First-principles data

According to r²SCAN+rVV10, Ge-substituted ZrO₂ with the tetragonal P42/nmc structure and an Ge cation fraction of 6.25% (Zr₃₀Ge₂O₆₄ SQS supercell, one configuration, matched to the polar phase's (001) plane at +2% biaxial strain, own lowest-energy orientation) (remark: the tetragonal cell is distorted, and is tetragonal only on average) has a mean atomic charge of Ge from Bader analysis of 2.50 e, a mean atomic charge of Zr from Bader analysis of 2.69 e and a mean atomic charge of O from Bader analysis of -1.34 e.